Calculated properties

formula & symmetry & method & harmonic mean of the directional hole effective masses [m₀] \\
\hline
Ba3SrGe2O8 & Amm2 & PBEsol & 1.726 \\